Simulation summary

Rh4NiIn5 (#123), (1 1 0) face, thickness t = 8.8 Å; r2SCAN meta-GGA; mean distance to the nearest neighbour: 2.699 Å; distance between the film's outermost nuclei: 7.033 Å; shortest distance between two atoms: 2.584 Å
In2Ga3AlAs6 (#3); DFT (PBEsol); calculated widest gap near the Fermi level: 0.245 eV; calculated gap between filled and empty levels: 0.245 eV
BaAu4In6 (#187), substitutional Ag on the In site (11-fold site), site fraction 1/18; TM (remark: doubtful: it includes the strain energy of another functional's geometry); substitution energy: 0.1 eV
MnRh2S4 (#141); r2SCAN meta-GGA; lattice constant a: 7.078 Å; lattice constant c: 10.01 Å
BaCoSi (#129), neutral Si vacancy, 24-atom simulation cell; r2SCAN meta-GGA (remark: doubtful); net spin moment of the cell: 4.179 μB
HfCo4Ge6 (#121), (0 0 1) face, thickness t = 12.8 Å; WC; work function: 4.9 eV
In5As2Sb3 (Cm), Sn substituting for Sb (site 2 of 3), 1 in 9; r2SCAN+rVV10; substitution energy: 0.9 eV
Ti4AlC2S (P-6m2); r2SCAN meta-GGA; formation energy: -1.1 eV per atom
6R-tantalum(IV) selenide, substitutional N on the Se site (site 3 of 4), site fraction 1/16; rev-vdW-DF2; density of states within about 0.4 eV of the Fermi level: 0.542 states/eV per atom
In2Al6AsSb7 (#156), neutral Sb antisite on the In site (next to 3 As and 1 Sb), relative to the pure elements, supercell of 48 atoms; HSE06 hybrid DFT (remark: doubtful: it includes the strain energy of another functional's geometry); formation energy: 1.8 eV
NbI5 (niobium(V) iodide) (#14); rev-vdW-DF2 (remark: doubtful: it includes the strain energy of another functional's geometry); formation energy: -0.8 eV per atom; vs experiment: NbI5 (phase not stated): formation enthalpy -270.7 kJ/mol (298 K)
Ir3Zn7 (#2); r2SCAN+rVV10; density of states within about 0.4 eV of the Fermi level: 0.282 states/eV per atom